DFT results

α-cristobalite SiO2(101) slab bearing 4.9 single silanols (≡Si-OH) per square nanometer of surface, band of the O-H stretch of hydrogen-bonded OH bonded to Si (the higher in wavenumber of 2 such; one mode per cell) at the reacting site after the step Mg-O-H* + Hf(NMe2)4 → Mg-O-Hf(NMe2)3* + HNMe2 (earlier: MgCp2 binds at O-H and loses Cp as CpH, then H2O replaces the grafted group's Cp with OH, releasing CpH), supercell cross-section 1.6 nm²; PBEsol (remark: the product may have lower forms); average interatomic distance in the bonds that stretch 0.991 angstrom
β-Si3N4(0001) surface terminated with 6.0 NH2 and 6.0 NH per nm², band of the N-H stretch of hydrogen-bonded NH2 bonded to Hf and Si (the lower in wavenumber of 2 such; one mode per cell) at the reacting site before the step N-HfCl2(NH2)* + NH3 → N-HfCl(NH2)2* + HCl (earlier: HfCl4 binds at N-H and loses Cl as HCl, then NH3 replaces the grafted group's Cl with NH2, releasing HCl), supercell cross-section 1.5 nm²; PBEsol; average interatomic distance in the bonds that stretch 1.052 angstrom
silicon (111) surface terminated with one OH group per outermost atom, band of the Si-O stretch of OH bonded to Si (mixed with the bend of OH bonded to Si; motion of the slab's own bonds; 5 modes per cell) at the reacting site after the step O-H* + HfCl4 → O-HfCl3* + HCl, supercell cross-section 1.2 nm²; rev-vdW-DF2 (remark: an idealized termination; the product may have lower forms); average interatomic distance in the bonds that stretch 1.675 angstrom
bare monoclinic HfO2 (-111) slab, band of the antisymmetric Si-Cl stretch of Cl bonded to Si (one mode per cell) at the reacting site after the step SiCl4 → SiCl3* + Cl*, supercell cross-section 1.3 nm²; PBEsol (remark: the product may have lower forms); average interatomic distance in the bonds that stretch 2.030 angstrom
Mo(110), with half a layer of O in threefold hollows (2×1), band of the symmetric Mo-O stretch of OH bonded to three Mo (one mode per cell) at the reacting site after the step H2O → OH* + H* (H2O dissociates at a bond to H), 1.1 nm² cell; rev-vdW-DF2 (remark: the product may have lower forms); average interatomic distance in the bonds that stretch 2.139 angstrom
amorphous InGaZnO4 with a surface OH density of 6.9 nm⁻², band of the O-H stretch of OH bonded to Ga and In (2 modes per cell) at the reacting site before the step O-H* + O-AlCl2* → (O)2AlCl* + HCl (earlier: AlCl3 monomer binds at O-H and loses Cl as HCl), supercell cross-section 1.2 nm²; rev-vdW-DF2 (remark: one small patch, and a learned potential made the glass; other bonds also changed, which the equation doesn't show); average interatomic distance in the bonds that stretch 0.977 angstrom
bare Ir(111), band of the O-H stretch of weakly hydrogen-bonded OH bonded to two Ir (one mode per cell) at the reacting site after the step H2O → OH* + H* (H2O dissociates at a bond to H), 1.0 nm² cell; r2SCAN+rVV10 (remark: the product may have lower forms); average interatomic distance in the bonds that stretch 0.972 angstrom; bond-parallel Cartesian force constant k∥ between the two bonded atoms 44.9 eV/Å²; hydrogen-bond length from H to H 1.97 Å